Computed values

- InGaZnO4 (amorphous, low density, 5.24 g/cm³), In atom (bonded to 5 O at 2.07 to 2.24 Å), quenched structure 6, no defects: r2SCAN (remark: such values missed their lab check, which had only other elements; a learned potential made the glass) indium-115 quadrupolar coupling C_Q 75 MHz, EFG asymmetry parameter η 0.65